Calculated properties

LAK on r²SCAN geometries predicts that a Ga atom (neighbours O at 1.83, 1.84 and 1.85 Å; H at 1.86 Å; nearest metal Ga at 2.92 Å; 1.81 Å from the defect) at an O vacancy holding one H (charge 0; as H on metal; the missing O was bonded to 3 Ga; nearest metals Ga at 1.8 Å, Ga at 1.9 Å, Ga at 2.3 Å, Ga at 2.9 Å and Ga at 3.3 Å) in amorphous gallium zinc oxide with an atomic Ga:Zn ratio of 5:1 (remark: not checked against measurements; a learned potential made the glass; the isotropic part lacks core polarization; this form is never the stable one in HSE06) has an isotropic hyperfine parameter for ⁶⁹Ga of 567 MHz, a ⁶⁹Ga principal HFCC (smallest in magnitude) of 523 MHz, a principal value of A(⁶⁹Ga) with the second-largest magnitude of 527 MHz and a principal value of A(⁶⁹Ga) with the largest magnitude of 652 MHz.
LAK on r²SCAN geometries predicts that a Ga atom (neighbours O at 1.81, 1.84, 1.85 and 1.89 Å; nearest metal Ga at 2.92 Å; 4.47 Å from the defect) at an O vacancy (charge +1; the missing O was bonded to 1 Ga and 2 Zn; nearest metals Zn at 1.8 Å, Ga at 1.8 Å, Zn at 2.3 Å, Zn at 2.6 Å and Zn at 3.2 Å) in amorphous InGaZnO4 (remark: not checked against measurements; a learned potential made the glass; it may ionize in a larger cell; the isotropic part lacks core polarization; this form is never the stable one in HSE06) has an isotropic hyperfine parameter for ⁶⁹Ga of 92.0 MHz, a ⁶⁹Ga principal HFCC (smallest in magnitude) of 89.0 MHz, a principal value of A(⁶⁹Ga) with the second-largest magnitude of 89.0 MHz and a principal value of A(⁶⁹Ga) with the largest magnitude of 99.0 MHz.